Simulation summary

compound  system  theory  remark  initial-state ΔBE(O 1s) vs. the O mean in the defect-free film [eV]  initial-state O 1s core-level shift (CLS) from the same atom's binding energy in the pristine structure [eV]
amorphous InGaO_x (In/Ga = 2/1)  O atom (bonded to 2 In and 1 Ga; 2.94 Å from the defect) at an O vacancy (charge +2; the missing O was bonded to 2 In and 1 Ga; nearest metals Ga at 2.0 Å, In at 2.0 Å, In at 2.5 Å, In at 3.4 Å and In at 3.4 Å)  r²SCAN  not checked against measurements; a learned potential made the glass; without the cell's charged background, about 0.2 eV higher per unit of positive charge; with the core hole its sign may differ  0.60  0.16
amorphous InGaO_x (In/Ga = 1/5)  O atom (bonded to 3 Ga; 2.02 Å from the defect) at interstitial H (charge +1; as a hydroxyl; nearest metals Ga at 2.4 Å, Ga at 2.5 Å, Ga at 2.7 Å, Ga at 2.7 Å and In at 3.5 Å)  r²SCAN  not checked against measurements; a learned potential made the glass; includes a lasting rearrangement of the glass; without the cell's charged background, about 0.2 eV higher per unit of positive charge; with the core hole its sign may differ  0.68  0.39
amorphous Ga-Zn oxide (Ga:Zn = 2:1)  O atom (bonded to 2 Ga and 1 Zn; 3.03 Å from the defect) at an O vacancy (charge 0; the missing O was bonded to 2 Ga and 2 Zn; nearest metals Zn at 1.6 Å, Zn at 1.6 Å, Ga at 1.9 Å, Ga at 2.5 Å and Ga at 3.5 Å)  r²SCAN  not checked against measurements; a learned potential made the glass; with the core hole its sign may differ  0.54  0.12
amorphous InGaO_x (In/Ga = 1/2)  O atom (bonded to 3 Ga; 2.78 Å from the defect) at an O vacancy (charge +2; the missing O was bonded to 3 Ga; nearest metals Ga at 2.0 Å, Ga at 2.1 Å, Ga at 2.2 Å, In at 3.2 Å and Ga at 3.7 Å)  r²SCAN  not checked against measurements; a learned potential made the glass; includes a lasting rearrangement of the glass; without the cell's charged background, about 0.2 eV higher per unit of positive charge; with the core hole its sign may differ  0.90  0.70
amorphous In-Ga-Zn-O (In:Ga:Zn = 1:2:1)  O atom (bonded to 2 In and 2 Zn; 3.38 Å from the defect) at an O vacancy with one H 3.9 Å away (charge -1; as H on metal; the missing O was bonded to 1 In, 2 Ga and 1 Zn; the metals nearest to the vacant site are Ga at 1.8 Å, In at 2.0 Å, In at 2.2 Å, Zn at 2.5 Å and In at 3.2 Å)  r²SCAN  not checked against measurements; a learned potential made the glass; the structure isn't a minimum in HSE06; metals trap two of the electrons, and in HSE06 such forms are almost never as stable as charge +1; without the cell's charged background, about 0.2 eV higher per unit of positive charge; with the core hole its sign may differ  -0.48  -0.37
amorphous In-Ga-Zn-O (In:Ga:Zn = 2:3:1)  O atom (bonded to 1 In and 2 Ga; 2.74 Å from the defect) at an O vacancy with one H 2.1 Å away (charge -1; as H on metal; the missing O was bonded to 1 In and 2 Ga; the metals nearest to the vacant site are Ga at 1.6 Å, Ga at 1.6 Å, In at 2.3 Å, Ga at 3.5 Å and Ga at 3.8 Å)  r²SCAN  not checked against measurements; a learned potential made the glass; metals trap two of the electrons, and in HSE06 such forms are almost never as stable as charge +1; without the cell's charged background, about 0.2 eV higher per unit of positive charge; with the core hole its sign may differ  -0.28  -0.02
amorphous Ga-Zn oxide (Ga:Zn = 5:1)  O atom (bonded to 2 Ga and 1 Zn; 3.75 Å from the defect) at an O vacancy holding one H (charge -1; as H on metal; the missing O was bonded to 3 Ga; nearest metals Ga at 1.8 Å, Ga at 1.8 Å, Ga at 2.5 Å, Ga at 3.4 Å and Ga at 3.7 Å)  r²SCAN  not checked against measurements; a learned potential made the glass; metals trap two of the electrons; without the cell's charged background, about 0.2 eV higher per unit of positive charge; with the core hole its sign may differ  -0.21  -0.21
amorphous In-Ga-Zn-O (In:Ga:Zn = 4:1:1)  O atom (bonded to 3 In and 1 Zn; 3.07 Å from the defect) at an O vacancy with one H 4.1 Å away (charge -1; as H on metal; the missing O was bonded to 3 In and 1 Ga; the metals nearest to the vacant site are In at 1.6 Å, In at 1.7 Å, In at 2.5 Å, In at 3.3 Å and In at 3.4 Å)  r²SCAN  not checked against measurements; a learned potential made the glass; it may ionize in a larger cell; metals trap two of the electrons, and in HSE06 such forms are almost never as stable as charge +1; without the cell's charged background, about 0.2 eV higher per unit of positive charge; with the core hole its sign may differ  -0.26  -0.22
amorphous In-Ga-Zn-O (In:Ga:Zn = 3:2:1)  O atom (bonded to 3 In and 1 Ga; 3.96 Å from the defect) at an O vacancy (charge 0; the missing O was bonded to 3 In; nearest metals In at 1.9 Å, In at 1.9 Å, In at 2.5 Å, In at 3.0 Å and Ga at 3.4 Å)  r²SCAN  not checked against measurements; a learned potential made the glass; with the core hole its sign may differ  0.07  0.18
amorphous In-Zn oxide (In:Zn = 5:1)  O atom (bonded to 3 In; 3.51 Å from the defect) at interstitial H (charge +1; as a hydroxyl; nearest metals Zn at 2.3 Å, Zn at 2.3 Å, In at 2.5 Å, In at 2.6 Å and In at 2.7 Å)  r²SCAN  not checked against measurements; a learned potential made the glass; without the cell's charged background, about 0.2 eV higher per unit of positive charge; with the core hole its sign may differ  -0.32  0.09
amorphous In-Zn oxide (In:Zn = 2:1)  O atom (bonded to 2 In and 2 Zn; 3.57 Å from the defect) at interstitial H (charge -1; as a hydroxyl; nearest metals In at 2.6 Å, In at 2.8 Å, In at 2.8 Å, In at 2.8 Å and In at 3.2 Å)  r²SCAN  not checked against measurements; a learned potential made the glass; it may ionize in a larger cell; metals trap two of the electrons, and in HSE06 such forms are almost never as stable as charge +1; includes a lasting rearrangement of the glass; without the cell's charged background, about 0.2 eV higher per unit of positive charge; with the core hole its sign may differ  -0.32  -0.18
amorphous In-Ga-Zn oxide (In:Ga:Zn = 1:4:1)  O atom (bonded to 1 In and 2 Ga; 3.59 Å from the defect) at interstitial H (charge +1; as a hydroxyl; nearest metals Ga at 2.3 Å, Ga at 2.6 Å, In at 2.7 Å, Zn at 3.0 Å and Ga at 3.2 Å)  r²SCAN  not checked against measurements; a learned potential made the glass; without the cell's charged background, about 0.2 eV higher per unit of positive charge; with the core hole its sign may differ  -0.33  0.16